DFT results

rock-salt cadmium oxide (0 0 1) surface, 18.8 Å thick film by r2SCAN+D3(BJ) (remark: doubtful: it includes the strain energy of another functional's geometry) -> surface energy 0.97 J/m² [observed: CdO (Fm-3m): mean surface energy 0.5 J/m² (rough surface enthalpy from heat of dissolution of powder, heat of solution calorimetry)]
GeSiO4 (#14) by PBE -> lattice constant a 5.168 Å, lattice constant b 4.367 Å, lattice constant c 5.168 Å
CdMg3O4 (#8) by PBE -> calculated band gap 1.80 eV
TaNbRu2 (#123) by PBE (remark: doubtful) -> mean Fermi velocity 3.855 10⁵ m/s
GaAl2Sb3 (#156) by PBE -> volume 30.2 Å³ per atom
Ca2NCl (calcium nitride chloride) (#164) by HSE06@PBE -> calculated smallest direct gap 3.512 eV
Ge9Si5 (#8), neutral antisite germanium on the silicon sublattice (GeSi) (site 2 of 5), Ge-rich environment, 42 atoms per supercell by PET-OMat-S (machine-learned potential) -> defect formation energy 0.04 eV
TiNbAl6 (#65) by AM05 (remark: doubtful: it includes the strain energy of another functional's geometry) -> energy of mixing from NbAl3 and TiAl3 in the I4/mmm structure 0.970 meV/atom
fluorite-type SrCl2 (Fm-3m) by r2SCAN -> lattice constant a 6.994 Å [observed: a = 7 Å (cubic)]
AlGaAs2 (#8) by LDA -> volume 22.3 Å³ per atom
GaAl2As3 (1 0 0) surface (#44), 6.0 Å thick film by HSE06 -> calculated smallest direct gap 1.281 eV
Ba2Mn2OSe2F2 (#139) by CHGNet 0.3.0 (machine-learned potential) -> volume 20.8 Å³ per atom